CuPtRhS4 [Imma] was studied in HSE06, where its ion-clamped dielectric constant equals 11.5, its refraction index equals 3.40, its Δn equals 0.079, its below-gap reflectance equals 0.297 and its electronic dipole polarizability equals 22.5 Å³ per formula unit. SrHfTeO6 [P-31c] was studied in r²SCAN, where its 298 K rms displacement ⟨u_c²⟩^(1/2) of oxygen atoms equals 0.096 angstrom and its rms thermal displacement of O atoms normal to the c axis at 298 K equals 0.090 angstrom.